| Compound | Space group | Functional | Energy of formation [eV per atom] |
|---|---|---|---|
| Li2Cu2IrO6 | C2/m | r2SCAN+U | -1.2 |
| alpha-LiPrW2O8 | - | r2SCAN meta-GGA | -2.7 |